* monoclinic hafnium dioxide (#14), (Cu_{i} + N_{O}) complex, charge +1, spin 1/2, on the O site with 3 Hf at a mean 2.08 Å, about C1 symmetry, nucleus: Cu with 1 N at 1.90 Å, 3 O at 1.94 to 1.95 Å and 2 Hf at 2.52 to 2.54 Å, part of the defect and with the most spin: DD-PBE0 on HSE06 geometries (remark: transition-metal guests' couplings missed their lab check; the orbital term is left out, and may be large) axial ⁶³Cu hyperfine coupling b (A∥ = a + 2b) -227 MHz
* zircon-type hafnium orthosilicate, point defect Cu_{Hf}, charge +1, spin 2, about C1 symmetry, nucleus: Cu with 5 O at 1.93 to 2.06 Å, part of the defect and with the most spin: r2SCAN on HSE06 geometries (remark: transition-metal guests' couplings missed their lab check; a lower, rearranged state exists; the orbital term is left out, and may be large) axial ⁶³Cu hyperfine coupling b (A∥ = a + 2b) 6.45 MHz